DFT results

scandium zirconium nitride (Sc8ZrN9) (I4/mmm) by r²SCAN → compression modulus 220 GPa
Sb9Te (P-3m1) by r2SCAN+D4 → ΔHf -0.01 eV atom⁻¹
Na3SbO4 (P2/c), (011) surface plane by r²SCAN → specific surface energy 0.72 J m-2
Re2O7 (P212121) by HSE → calculated VBM–CBM gap 4.27 eV
strontium aluminum silicide (Sr2AlSi) (R3m) by r2SCAN+rVV10 → maximum local moment m_max 0.07 Bohr magnetons, volume magnetization μ0M 0.06 T, absolute DOS spin polarization at EF 12 %
CsCa2Cl5 (P-1) by r2SCAN+rVV10 → compression modulus 15 GPa
yttrium platinum arsenide (YPtAs) (P6_3/mmc) by r²SCAN → volume per atom 20.2 Å3/atom
zirconium niobium tin antimonide (Zr8Nb8SnSb7) (P4mm) by r²SCAN → density 7.98 g/cm3, energy relative to competing phases 1 meV atom⁻¹, cohesive energy (E_coh) 5.53 eV atom⁻¹, N(EF) 0.54 per eV per atom